DFT results

Co(NH3)4(H2O)2³⁺ (aq) (octahedral, singlet) was studied in B3LYP-D4/C-PCM with 12 explicit outer waters, where its average Co–NH3 bond length equals 1.954 Å, its average Co–OH₂ bond length equals 1.964 Å, its no. of H-bonds donated to outer H₂O equals 9 and its number of hydrogen bonds donated to the solute by outer-shell water molecules equals 0.00.
Within B3LYP-D4/C-PCM with 12 explicit outer waters, aqueous [Co(NH3)3(OH)(H2O)2]²⁺ (octahedral, singlet) is found to have an average Co–NH3 bond length of 1.948 Å, a mean Co–O(hydroxo) distance of 1.920 Å, an average Co–OH₂ bond length of 1.978 Å, a no. of H-bonds donated to outer H₂O of 10 and a number of hydrogen bonds donated to the solute by outer-shell water molecules of 3.